Computed values

DFT (r2SCAN) predicts that La on Zr's site next to a vacancy of O in monoclinic ZrO2 (P21/c) (charge +1, on the O site with 3 Zr at 2.05 to 2.16 Å) has a Bader charge of O (one atom 2.3 Å from the defect's centre) of -1.30 e, a Bader charge of O (one atom 2.5 Å from the defect's centre, the lower in value of 2 sorts there) of -1.35 e, a Bader charge of O (one atom 2.5 Å from the defect's centre, the higher in value of 2 sorts there) of -1.29 e, a Bader charge of O (mean over 2 atoms 2.6 Å from the defect's centre) of -1.33 e, a Bader charge of Zr (one atom 2.8 Å from the defect's centre) of 2.60 e and a Bader charge of O (mean over 2 atoms 3.0 Å from the defect's centre) of -1.32 e.
PBEsol on HSE06 geometries gives the Ga_{Si}–Al_{Si} pair in alpha-quartz SiO2 (No. 154) (charge -1, spin 1/2, about C1 symmetry, nucleus: Ga with 4 O at 1.78 to 1.90 Å, part of the defect, 1.9 Å from the atom with the most spin) a quadrupole coupling eQVzz/h of ⁶⁹Ga of 26.2 MHz and a net spin on the atom (in its Voronoi cell) of -0.005 electrons.
HISS + one-dimensional multiphonon theory with HSE06 coupling predicts that the point defect Be_{Ga} in monoclinic Ga2O3 (Ga site with 4 O ligands, mean bond length 1.84 Å, net spin moment 1 μB when the charge is 0 and 0 μB when it is -1) (remark: the host also self-traps holes; from an extrapolated curve; near or past the s-wave limit, so it only shows fast capture; such values missed their lab check badly, and real capture can be far faster) has a direct multiphonon capture cross-section at 300 K (hole capture at charge -1) of 2.2e-12 cm².
DFT (r2SCAN) predicts that the 13 O atoms (those within 4 Å of the defect) at an O vacancy holding one H (charge +1; as H on metal; the missing O was bonded to 3 In; nearest metals In at 2.0 Å, In at 2.5 Å, In at 3.2 Å, In at 3.3 Å and Ga at 3.5 Å) in In-Ga-Zn oxide (amorphous, 3:2:1 metal atomic ratio) (remark: not checked against measurements; a learned potential made the glass; without the cell's charged background, about 0.2 eV higher per unit of positive charge) has a mean initial-state O 1s binding-energy shift (relative to the same atoms without the defect) of 0.10 eV.
r2SCAN + one-dimensional multiphonon theory with HSE06 coupling gives the V_{As}–Ga_{As} pair in GaAs (total magnetic moment 0 μB for q = +1 and 1 μB for q = 0, metastable configuration at q = 0) (remark: from an extrapolated curve; other routes probably dominate; such values missed their lab check badly, and real capture can be far faster) a direct multiphonon capture cross-section at 300 K (electron capture at charge +1) of 5.9e-15 cm².
PBEsol + Landauer transport gives the Σ5 (310)[001] symmetric tilt grain boundary in fluorite CoSi2 with Mo at the Si site (solute coverage 1.12 atoms/nm²) (remark: the same calculation in r2SCAN missed its lab check on pure metals' clean boundaries; a lower structure may exist; may not be converged) a specific resistance added to the clean boundary's of 0.12 fΩ m², a specific resistance of 2.34 fΩ m², a mean electron reflection probability of 65.5 % and a Landauer conductance per area of 0.2792 ×10¹⁵ S/m².
r2SCAN molecular dynamics gives the recoil ejection of H from the surface of clean Si(100)-p(2×2) buckled-dimer surface after addition of 1.7 H atoms per nm² (hydrogen at the very top of the slab, attached through 1 H–Si bond, recoiling perpendicularly outward, 0 K, 1.18 nm² cell) (remark: this method missed its lab check on differences between elements' cohesive energies) a threshold recoil energy of 3.59 eV and a ratio of the threshold recoil energy to the frozen-atom removal energy of 1.03.
PBEsol ΔSCF on r2SCAN+rVV10 geometries gives a C atom (in C7H9; bonded to 3 H and C) of the adsorbed product of the step Ru(EtCp)2 → Ru(EtCp)* + EtCp* on clean Ir(111) (surface coverage 0.98 nm⁻²) (remark: not checked against measurements; the product may have lower forms) a core-level C 1s binding-energy shift (relative to C bonded to 3 H and C in gaseous Ru(EtCp)2, after adding the adsorbate-free surface's work function) of -0.28 eV.
dielectric-dependent range-separated hybrid r2SCAN gives tantalum ad-atom on a single freestanding sheet of 2H-phase WS2 (remark: the same atoms are lower as another defect; such values missed their lab check) a transition level above valence band (+1/0) of 1.40 eV, a transition level below conduction band (+1/0) of 1.53 eV, a transition level relative to the vacuum level (+1/0) of -5.03 eV, a transition level above valence band (0/-1) of 2.44 eV, a transition level below conduction band (0/-1) of 0.49 eV and a transition level relative to the vacuum level (0/-1) of -3.99 eV.
RPBE//rev-vdW-DF2 gives SiHI2 adsorption on CoSi(100) terminated by both Co and Si, bearing 1.9 preadsorbed ethylcyclopentadienyl ligands per nm² (A = 1.56 nm²) (remark: the same calculation in rev-vdW-DF2 missed its lab check on clean surfaces) a formation energy (against HI(g), SiH4(g) and H2(g)) of -2.02 eV.
ωB97X-D3(BJ) predicts that gaseous MnCp(CO)(NCMe)⁻ (quartet, rearranged, anion of: (acetonitrile)(carbonyl)(cyclopentadienyl)manganese) (remark: a ground state's spin is unsure) has a shortest Mn-C distance of 1.875 Å and a Mn-N distance of 2.019 Å.
DFT (r2SCAN) predicts that the Y_{Hf}–Ti_{Hf} pair in m-HfO2 (ground-state structure at each charge state q) (remark: the pair may not be bound; the supercell may bias an open shell's anisotropy; not checked against measurements) has a lowest principal value of the elastic dipole (positive if it expands the crystal) (charge -2, Fermi level at the valence band top) of 4.6 eV, a middle principal value of the elastic dipole (positive if it expands the crystal) (charge -2, Fermi level at the valence band top) of 6.0 eV and a highest principal value of the elastic dipole (positive if it expands the crystal) (charge -2, Fermi level at the valence band top) of 14.9 eV.